Computed values

| Crystal | Symmetry | Functional | Result |
|---|---|---|---|
| Li2CuSiP | Amm2 | r2SCAN | volumetric mass density 2.88 g cm⁻³; decomposition energy ΔE_d (compound minus competing phases) 268 meV/atom; cohesive energy E_c 3.26 eV/atom; total DOS at the Fermi energy 0.21 per eV per atom |
| Tl3VO4 | I-43m | r2SCAN+rVV10 | volumetric mass density 8.15 g cm⁻³; decomposition energy ΔE_d (compound minus competing phases) 78 meV/atom; cohesive energy E_c 4.54 eV/atom |
| TiGeO4 | I-4m2 | r2SCAN | volumetric mass density 4.65 g cm⁻³; decomposition energy ΔE_d (compound minus competing phases) 57 meV/atom; cohesive energy E_c 5.84 eV/atom |
| ordered Na0.5Li0.5In | F-43m | PBE | volumetric mass density 4.63 g cm⁻³; decomposition energy ΔE_d (compound minus competing phases) 31 meV/atom; cohesive energy E_c 2.02 eV/atom; total DOS at the Fermi energy 0.22 per eV per atom |
| TlTaSe2 | P-6m2 | r2SCAN | volumetric mass density 9.52 g cm⁻³; cohesive energy E_c 4.53 eV/atom; total DOS at the Fermi energy 0.519 per eV per atom |
| Ta2BSe2 | P-3m1 | r2SCAN+D4 | volumetric mass density 9.74 g cm⁻³; decomposition energy ΔE_d (compound minus competing phases) 13 meV/atom; total DOS at the Fermi energy 0.31 per eV per atom |
| TlIn3I4 | Pm | r2SCAN | volumetric mass density 5.69 g cm⁻³; decomposition energy ΔE_d (compound minus competing phases) 1 meV/atom; cohesive energy E_c 2.38 eV/atom |
| LuPdPtSn | F-43m | r2SCAN | volumetric mass density 13.29 g cm⁻³; decomposition energy ΔE_d (compound minus competing phases) 38 meV/atom; cohesive energy E_c 5.29 eV/atom; total DOS at the Fermi energy 0.38 per eV per atom |
| Cs2Ag2Cd | R-3m | r2SCAN | volumetric mass density 4.11 g cm⁻³; cohesive energy E_c 1.67 eV/atom; total DOS at the Fermi energy 0.51 per eV per atom |
| RbIrS2 | R-3m | r2SCAN | volumetric mass density 6.73 g cm⁻³; decomposition energy ΔE_d (compound minus competing phases) -26 meV/atom; cohesive energy E_c 4.28 eV/atom |
| BaAgCoF6 | F-43m | r2SCAN+U | volumetric mass density 5.64 g cm⁻³; decomposition energy ΔE_d (compound minus competing phases) 24 meV/atom |
| PaTc2Sb | Fm-3m | r2SCAN | volumetric mass density 12.17 g cm⁻³; cohesive energy E_c 5.60 eV/atom; total DOS at the Fermi energy 0.15 per eV per atom |